DFT results

Co3Fe (space group Pm-3m); AM05; electronic density of states near the Fermi level (within about 0.2 eV) 1.294 states/eV per atom; mean Fermi speed 2.612 10⁵ m/s; spin polarisation of the electronic states near the Fermi level -37.66 %; maximum local spin moment 2.440 Bohr magnetons
trigonal Sn3SSe5 (space group P3m1, #156), keeping the Pt3SSe5 lattice; r2SCAN+rVV10; electronic density of states near the Fermi level (within about 0.2 eV) 0.196 states/eV per atom